Simulation summary

monoclinic TiNb₂C₂(111̄) slab (C2/c, No. 15); r²SCAN; surface energy γ: 2.32 J/m2